The (11-21) surface of SmAuCd (space group P-62m) was studied in r²SCAN, where its surface energy equals 1.02 J/m2.

Bi$_3$O$_3$S(01-12) (space group R-3) was studied in r²SCAN, where its surface energy equals 0.20 J/m2.

Within LDA, Y$_3$GaN$_2$(0001) (space group P6$_3$/mmc) is found to have a surface energy of 1.54 J/m2.

The (111) surface of half-Heusler TiPdSn (space group F-43m) was studied in r²SCAN+rVV10, where its surface energy equals 1.85 J/m2.

Within r²SCAN, the (113) surface of Fe2CoSi (space group P4/nmm) is found to have a surface energy of 2.45 J/m2.

Within r²SCAN, the (110) surface of Ag16ScAl15Se8S24 (space group P1) is found to have a surface energy of 0.57 J/m2.

Within r²SCAN, Fe$_8$Co$_2$Ga(001) (space group C2/m) is found to have a surface energy of 2.26 J/m2.

The (20-1) surface of La3Ni4Ga7 (space group C2/m) (no spin) was studied in r²SCAN+rVV10 (remark: perhaps lowered by a distortion), where its surface energy equals 1.19 J/m2.